DFT results

N2H4* → NH2NH* + H* on Rh(111) at a MeCp precoverage of 1.9 nm⁻², 1.57 nm² cell / harmonic transition-state theory on optB88-vdW//rev-vdW-DF2 (remark: the same calculation in rev-vdW-DF2 missed its lab check on clean surfaces' barriers) / log10 of the forward rate constant in s⁻¹ (200 °C): 5.7 / log10 of the forward rate constant in s⁻¹ (300 °C): 6.8 / log10 of the forward rate constant in s⁻¹ (400 °C): 7.6 / log10 of the backward rate constant in s⁻¹ (300 °C, per site at unit coverages): 4.2
reaction AlH(CH3)2* → AlH(CH3)* + CH3* on Al/Ni-terminated NiAl(110) precovered with 3.0 (EtCp) per nm², 1.64 nm² cell / harmonic transition-state theory on r2SCAN+rVV10//rev-vdW-DF2 (remark: the same calculation in rev-vdW-DF2 missed its lab check on clean surfaces' barriers; the saddle has no imaginary mode on a rigid slab) / log10 of the forward rate constant in s⁻¹ (200 °C): 7.7 / log10 of the forward rate constant in s⁻¹ (300 °C): 8.6 / log10 of the forward rate constant in s⁻¹ (400 °C): 9.2